[r²SCAN+rVV10] Li3FeN2 (Ibam): bulk modulus K = 96 GPa
[r²SCAN+rVV10] BH2NaO12S3 (P1, no. 1): density = 2.46 g cm⁻³, formation energy with respect to competing phases = 19 meV atom⁻¹, cohesive energy Ec = 4.50 eV/atom
[PBEsol, fully quasi-harmonic] La4P3S2Th (I4/mmm, no. 139): mean linear thermal expansion coefficient at 300 K (full QHA, PBEsol) = 8.0 ppm/K
[GGA-PBE] MnF3 (Pm-3m): total magnetic moment per atom = 1.00 μB/atom
[r²SCAN+rVV10] AlH4Rb (I41/amd, no. 141): formation energy = -0.28 eV/atom
[r²SCAN] Ag3Li2Ti (P4/nmm, no. 129): average volume per atom = 17.3 Å³ per atom
[GGA-PBE] anti-Ruddlesden–Popper Ca4As2O (I4/mmm): formation energy = -1.72 eV/atom
[GGA-PBE] BeCs2S4Si (Fddd, no. 70): formation energy = -1.17 eV/atom